crystal, symmetry, system, theory, remark, result
ordered As2S1.5Te1.5, "Cm, No. 8", -, r2SCAN+D3(BJ), -, mean electron effective mass 0.16 m_e
BiB2O4F, P32, "Zn substituting for B (next to 1 F and 3 O), 1 in 6", HSE06, -, substitution energy 5.47 eV
SrAgBi(001), "P4/nmm, No. 129", 22.5 Å film, HSE03, -, work function 2.53 eV
ZrTiPd2, P4/mmm, "(110) surface, 10.8 Å film", LDA, -, density of states within about 0.2 eV of the Fermi level 1.128 states/eV per atom
K2GeF6, Fm-3m, "(110) surface, 8.7 Å film", HSE06, -, calculated band gap 8.46 eV
TiIrAl2, "I-4m2, No. 119", -, PBEsol, -, volume 14.5 Å³/atom
Ti3GaCN, "P-3m1, No. 164", "tin incorporated on the gallium sublattice (Sn_Ga), 1 in 8", r2SCAN+rVV10, doubtful: it includes the strain energy of another functional's geometry, substitution energy 0.13 eV
FeCoSi, -, "(010) slab, about 7 Å thick, with Hf for the outermost Co", BEEF-vdW, -, calculated band gap 0.00 eV